Calculated properties

crystal & space group & theory & binding energy of a hydrogen-like donor [meV] & orbital radius of a hydrogen-like donor [Å] & static permittivity that screens a point charge \\
\hline
Ba6Hf5S16 & I4/mmm & r2SCAN+rVV10 & 3.7 & 35.1 & 51.4 \\